First-principles data

When ordered Y$_2$Hf$_{0.5}$Zr$_{0.5}$SiO$_7$ [Cm, monoclinic] is calculated with HSE06@PBE, the calculated band gap is 6.44 eV.
We ran PBEsol on a (110)-oriented slab of NiPtSi$_2$ (about 9 Å thick, with Co for the outermost Ni) and found that its calculated band gap is 0.00 eV.